DFT results

compound & system & method & remark & incorporation energy of ½N2 into the O vacancy (initial charge 0, final charge -1, Fermi energy at the CBM, negative if exothermic) [eV] & incorporation energy of ½N2 into the O vacancy (initial charge +2, final charge -1, Fermi energy at the CBM, negative if exothermic) [eV] \\
\hline
N on O's site in amorphous InGaZnO4 & at an O site originally bonded to Ga at 1.90 Å, Zn at 2.13 Å, In at 2.18 Å, In at 2.25 Å & HSE06 & a learned potential made the glass; not checked against measurements, and a related check on crystals missed; one site in one model & 0.05 & -0.05 \\